zinc gallium telluride (I-42m) was studied in HSE06, where its theoretical band gap equals 1.28 eV. When ZnGa2Te4 (defect chalcopyrite (uncertain)) is measured, the band gap is 1.35 eV (298 K). AgHg2GaS4 (I-42m) was studied in HSE06, where its theoretical band gap equals 1.19 eV. Within HSE06, Rb2UTe3 (C2/m) is found to have a theoretical band gap of 1.96 eV. HgP2 (P2_1/c) was studied in r²SCAN, where its theoretical band gap equals 0.28 eV. LaPd2Ag3 (P6/mmm) was studied in r²SCAN, where its theoretical band gap equals 0.00 eV. La6OsPt2Cl3 (C2/m) was studied in r2SCAN+rVV10, where its theoretical band gap equals 0.00 eV. InGa7N8 (Cm) was studied in GW (G0W0 from r2SCAN), where its theoretical band gap equals 2.90 eV. LiPtF6 (P-31c) was studied in HSE06, where its theoretical band gap equals 1.11 eV.